Calculated properties

rev-vdW-DF2 gives VP2 (C2/m) a shortest P-P distance of 2.228 Å, a shortest P-V distance of 2.419 Å and a shortest V-V distance of 2.773 Å.